Simulation summary

DFT-HSE06 predicts that triclinic cadmium diphosphate (Cd$_{2}$P$_{2}$O$_{7}$) in P$\bar{1}$ has a calculated energy band gap of 4.8 eV. r2SCAN+U predicts that monoclinic NiSeO$_{2}$ in Pm has an electronic DOS at the Fermi energy of 0.10 per eV per atom. r2SCAN+rVV10 predicts that triclinic C$_{10}$H$_{14}$Cl$_{2}$N$_{2}$O$_{2}$Pd in P$\bar{1}$ has an electron effective mass for density of states calculations of 10 m₀, an effective DOS N$_{c}$ (T = 300 K) of 8.4e+20 per cm³, a splitting between the lowest and second-lowest conduction bands of 1.12 eV, a hole effective mass of 23 m₀, a density-of-states mass m$_{d}$* for holes of 12 m₀ and a VB effective density of states at room temperature of 1.1e+21 per cm³. DFT-HSE06 predicts that trigonal LaCr(AsO$_{4}$)$_{2}$ in P$\bar{3}$m1 has a calculated energy band gap of 4.8 eV. DFT-r2SCAN predicts that orthorhombic Pd-Au-Ga compound Pd$_{4}$AuGa in Cmmm has an E$_{form}$ of -0.3 eV/atom. DFT-HSE06 predicts that tetragonal dysprosium chromate(V) (DyCrO$_{4}$) in I4$_{1}$22 (remark: 4f levels left out) has a calculated energy band gap of 2.0 eV. DFT-r2SCAN gives tetragonal molybdenum ruthenium silicide (MoRu$_{3}$Si$_{2}$) in P4/mmm an elastic stiffness constant C$_{11}$ of 543 GPa, an elastic stiffness constant C$_{12}$ of 139 GPa, an elastic stiffness constant C$_{13}$ of 195 GPa, an elastic stiffness constant C$_{33}$ of 475 GPa, an elastic stiffness constant C$_{44}$ of 121 GPa and an elastic stiffness constant C$_{66}$ of 124 GPa. DFT-r2SCAN predicts that hexagonal In-Ga compound InGa$_{3}$ in P6$_{3}$/mmc has a free-carrier plasma energy without interband screening of 10.30 eV, a smallest principal value of unscreened ħω_p of 9.50 eV, a ħω of the lowest plasmon of 12.70 eV, a LSPR quality factor −ε′/ε″ (λ = 633 nm) of 3.6, a solar-weighted absorptance of an optically thick sample of 7 % and a luminous transmittance of a 10 nm thick film of 10 %.